Simulation summary

When CuGaO<sub>3</sub> (copper gallium oxide) in R-3m is calculated with DFT (r2SCAN), the density is 5.95 g/cm³, the energy above competing phases is 111 meV/atom and the cohesive energy is 4.30 eV/atom.